Calculated properties

TiPt2 (Immm), (0 1 0)-oriented surface, d_slab = 11.3 Å by hybrid DFT (HSE06) => theoretical band gap E_g 0.0 eV